According to HSE06, interstitial Cr in diamond-cubic Ge [Fd-3m] (at the measured lattice, charge +1, spin 5/2, about Td symmetry, nucleus: Ge with 4 Ge at 2.43 to 2.44 Å, 5.01 Å from the atom with the most spin, mean of 4 alike) (remark: the isotropic part lacks core polarization) has a principal ⁷³Ge hyperfine value (smallest in size) of -2.29 MHz, a principal ⁷³Ge hyperfine value (middle in size) of -2.29 MHz and a principal ⁷³Ge hyperfine value (largest in size) of -2.32 MHz.